{"compound": "Rn", "space_group": "No. 194", "method": "HSE06+D3", "ρ [g cm⁻³]": 4.782, "average nearest-neighbor distance ⟨d_NN⟩ [Å]": 4.777, "lattice parameter a [Å]": 4.777, "c [Å]": 7.804, "average distance from the Rn site to its 12 nearest neighbors [Å]": 4.777}
{"compound": "TiNi6Ge6", "space_group": "P6/mmm", "method": "r2SCAN", "ρ [g cm⁻³]": 8.242, "average nearest-neighbor distance ⟨d_NN⟩ [Å]": 2.439, "lattice parameter a [Å]": 5.029, "c [Å]": 7.688, "average distance from the Ni site to its 10 nearest neighbors [Å]": 2.489}
{"compound": "Mo₂TaO₈", "space_group": "No. 164", "method": "r2SCAN+rVV10", "ρ [g cm⁻³]": 4.965, "average nearest-neighbor distance ⟨d_NN⟩ [Å]": 1.789, "lattice parameter a [Å]": 5.745, "c [Å]": 5.861, "average distance from the Ta site to its 6 nearest neighbors [Å]": 1.976}
{"compound": "Cd₂Cu₉Ge", "space_group": "No. 123", "method": "r2SCAN", "ρ [g cm⁻³]": 9.159, "average nearest-neighbor distance ⟨d_NN⟩ [Å]": 2.603, "lattice parameter a [Å]": 3.810, "c [Å]": 10.86, "average distance from the Cd site to its 12 nearest neighbors [Å]": 2.679}
{"compound": "Pb₄HgSSe₄", "space_group": "No. 87", "method": "r2SCAN", "ρ [g cm⁻³]": 8.204, "average nearest-neighbor distance ⟨d_NN⟩ [Å]": 2.879, "lattice parameter a [Å]": 9.512, "c [Å]": 6.162, "average distance from the Hg site to its 6 nearest neighbors [Å]": 2.930}
{"compound": "Rb3CoH6", "space_group": "Fm-3m", "method": "PBEsol", "ρ [g cm⁻³]": 3.577, "average nearest-neighbor distance ⟨d_NN⟩ [Å]": 1.957, "lattice parameter a [Å]": 8.419, "average distance from the Co site to its 6 nearest neighbors [Å]": 1.551}
{"compound": "Zn₇Ti", "space_group": "No. 225", "method": "PBEsol", "ρ [g cm⁻³]": 7.269, "average nearest-neighbor distance ⟨d_NN⟩ [Å]": 2.733, "lattice parameter a [Å]": 7.730, "average distance from the Ti site to its 12 nearest neighbors [Å]": 2.733}
{"compound": "Li₂MgSiS₄", "space_group": "No. 40", "method": "PBEsol", "ρ [g cm⁻³]": 2.014, "average nearest-neighbor distance ⟨d_NN⟩ [Å]": 2.185, "lattice parameter a [Å]": 7.293, "lattice parameter b [Å]": 7.762, "c [Å]": 11.33}
{"compound": "RhAgNa₂Cl₆", "space_group": "No. 225", "method": "HSE06", "ρ [g cm⁻³]": 3.171, "average nearest-neighbor distance ⟨d_NN⟩ [Å]": 2.601, "lattice parameter a [Å]": 9.945, "average distance from the Na site to its 12 nearest neighbors [Å]": 3.519}
{"compound": "Sn₄MgN₅", "space_group": "No. 71", "method": "r2SCAN", "ρ [g cm⁻³]": 7.126, "average nearest-neighbor distance ⟨d_NN⟩ [Å]": 2.261, "lattice parameter a [Å]": 3.296, "lattice parameter b [Å]": 4.653, "c [Å]": 17.30, "average distance from the Sn site to its 6 nearest neighbors [Å]": 2.374}
{"compound": "Nb₃HfC₃Si", "space_group": "No. 160", "method": "r2SCAN", "ρ [g cm⁻³]": 8.298, "average nearest-neighbor distance ⟨d_NN⟩ [Å]": 2.284, "lattice parameter a [Å]": 3.171, "c [Å]": 35.95, "mean distance between the Nb site and its first-shell neighbors [Å]": 2.214}
{"compound": "AlNiCo", "space_group": "No. 107", "method": "PBEsol", "ρ [g cm⁻³]": 7.181, "average nearest-neighbor distance ⟨d_NN⟩ [Å]": 2.433, "average distance from the Ni site to its 14 nearest neighbors [Å]": 2.602}
{"compound": "AlMg₃", "space_group": "No. 139", "method": "r2SCAN", "ρ [g cm⁻³]": 2.015, "average nearest-neighbor distance ⟨d_NN⟩ [Å]": 3.070, "lattice parameter a [Å]": 4.366, "c [Å]": 8.636, "average distance from the Mg site to its 12 nearest neighbors [Å]": 3.076}
{"compound": "HgSn2Zn3O6", "space_group": "P4mm", "method": "r2SCAN+rVV10", "ρ [g cm⁻³]": 6.917, "average nearest-neighbor distance ⟨d_NN⟩ [Å]": 2.068, "lattice parameter a [Å]": 3.896, "c [Å]": 11.55, "average distance from the Hg site to its 4 nearest neighbors [Å]": 2.288}
{"compound": "NiCo₃Fe₄", "space_group": "No. 139", "method": "PBEsol", "ρ [g cm⁻³]": 8.684, "average nearest-neighbor distance ⟨d_NN⟩ [Å]": 2.417, "lattice parameter a [Å]": 3.968, "c [Å]": 11.15, "average distance from the Co site to its 12 nearest neighbors [Å]": 2.547}
{"compound": "TiYF₆", "space_group": "No. 225", "system": "+0.5% equibiaxial strain in (110)", "method": "r2SCAN", "ρ [g cm⁻³]": 2.915}
{"compound": "Li₆SrF₈", "space_group": "No. 148", "method": "r2SCAN", "ρ [g cm⁻³]": 2.971, "average nearest-neighbor distance ⟨d_NN⟩ [Å]": 1.903, "lattice parameter a [Å]": 8.186, "c [Å]": 8.125, "average distance from the Li site to its 7 nearest neighbors [Å]": 2.278}
{"compound": "NaLi2MoO4", "space_group": "P-421m", "method": "r2SCAN", "ρ [g cm⁻³]": 4.452, "average nearest-neighbor distance ⟨d_NN⟩ [Å]": 1.946, "lattice parameter a [Å]": 5.069, "c [Å]": 5.715}
{"compound": "CdSrGeSe₄", "space_group": "No. 40", "method": "r2SCAN", "ρ [g cm⁻³]": 4.918, "average nearest-neighbor distance ⟨d_NN⟩ [Å]": 2.514, "lattice parameter a [Å]": 10.95, "lattice parameter b [Å]": 10.80, "c [Å]": 6.724, "average distance from the Cd site to its 4 nearest neighbors [Å]": 2.696}
{"compound": "AgZn4As3", "space_group": "R-3m", "method": "PBEsol", "ρ [g cm⁻³]": 6.596, "average nearest-neighbor distance ⟨d_NN⟩ [Å]": 2.536, "lattice parameter a [Å]": 4.100, "c [Å]": 30.82, "average distance from the Ag site to its 6 nearest neighbors [Å]": 2.842}
{"compound": "HgBH₅", "space_group": "No. 15", "method": "HSE06", "ρ [g cm⁻³]": 4.724, "average nearest-neighbor distance ⟨d_NN⟩ [Å]": 1.395, "lattice parameter a [Å]": 7.041, "lattice parameter b [Å]": 7.325, "c [Å]": 6.637, "angle β between the conventional lattice vectors a and c [°]": 117.3}
{"compound": "GaScIn2N4", "space_group": "I-4m2", "method": "HSE06", "ρ [g cm⁻³]": 7.206, "average nearest-neighbor distance ⟨d_NN⟩ [Å]": 2.172, "lattice parameter a [Å]": 4.550, "c [Å]": 8.911, "average distance from the In site to its 6 nearest neighbors [Å]": 2.290}
{"compound": "Nb₂WZr₂C₅", "space_group": "No. 166", "method": "r2SCAN", "ρ [g cm⁻³]": 8.696, "average nearest-neighbor distance ⟨d_NN⟩ [Å]": 2.248, "lattice parameter a [Å]": 3.211, "c [Å]": 78.56, "average distance from the Nb site to its 6 nearest neighbors [Å]": 2.255}
{"compound": "Sn₃Hf₂S₂Se₈", "space_group": "No. 156", "method": "r2SCAN+D3(BJ)", "ρ [g cm⁻³]": 6.188, "average nearest-neighbor distance ⟨d_NN⟩ [Å]": 2.657, "lattice parameter a [Å]": 3.764, "average distance from the Hf site to its 6 nearest neighbors [Å]": 2.642}